{"formula": "non-crystalline InGaZnO₄", "case": "In atom (bonded to 4 O and 1 H; to 5 O without the defect; 2.00 Å from the defect) at an O vacancy holding one H (charge +1; as H on metal; the missing O was bonded to 3 In and 1 Zn; nearest metals Zn at 1.8 Å, In at 2.1 Å, In at 2.4 Å, In at 2.5 Å and Ga at 3.6 Å)", "xc": "r²SCAN", "remark": "such values missed their lab check, which had only other elements; a learned potential made the glass; the sign means little, as η is near 1", "¹¹⁵In quadrupolar coupling constant C_Q [MHz]": -250, "asymmetry η_Q of the quadrupole coupling tensor": 0.96}
{"formula": "amorphous phase of In-Ga-Zn-O with 4:2:3 cation stoichiometry", "case": "In atom (with a share of the trapped electrons; neighbours O at 2.11, 2.18, 2.35, 2.42 and 2.43 Å; nearest metal Ga at 2.90 Å; 1.76 Å from the defect) at an O vacancy (charge 0; the missing O was bonded to 2 In and 1 Ga; nearest metals Ga at 1.6 Å, In at 1.8 Å, In at 1.9 Å, In at 3.1 Å and Ga at 3.3 Å)", "xc": "r²SCAN", "remark": "such values missed their lab check, which had only other elements; a learned potential made the glass", "¹¹⁵In quadrupolar coupling constant C_Q [MHz]": -217, "asymmetry η_Q of the quadrupole coupling tensor": 0.82}
{"formula": "non-crystalline In₂O₃", "case": "In atom (bonded to 5 O; to 6 O without the defect; 2.52 Å from the defect) at interstitial H (charge +1; as a hydroxyl; nearest metals In at 2.5 Å, In at 2.6 Å, In at 2.7 Å, In at 2.7 Å and In at 2.7 Å)", "xc": "HSE06 on r2SCAN geometries", "remark": "such values missed their lab check, which had only other elements; a learned potential made the glass", "¹¹⁵In quadrupolar coupling constant C_Q [MHz]": 193}
{"formula": "amorphous In-Ga-O with In:Ga = 1:1", "case": "In atom (with a share of the trapped electrons; neighbours O at 2.12, 2.32, 2.37, 2.42 and 2.51 Å; nearest metal In at 2.93 Å; 1.87 Å from the defect) at an O vacancy holding one H (charge -1; as H on metal; the missing O was bonded to 3 In; nearest metals In at 1.7 Å, In at 1.9 Å, In at 2.4 Å, Ga at 3.4 Å and In at 3.4 Å)", "xc": "LAK on r2SCAN geometries", "remark": "such values missed their lab check, which had only other elements; a learned potential made the glass; metals trap two of the electrons, and in HSE06 such forms are almost never as stable as charge +1", "¹¹⁵In quadrupolar coupling constant C_Q [MHz]": -304, "asymmetry η_Q of the quadrupole coupling tensor": 0.29}